DFT results

| Formula | Symmetry | Theory | Remark | Energy of mixing ΔE_mix (reference states: RuCo₂NiSi₈ and RuIr₂NiSi₈, both in space group Cmmm) [meV per atom] |
|---|---|---|---|---|
| monoclinic RuCoIrNiSi₈ | P2/m | GGA-PBEsol | doubtful: the cell and its end members may not have kept one structure | 7.738 |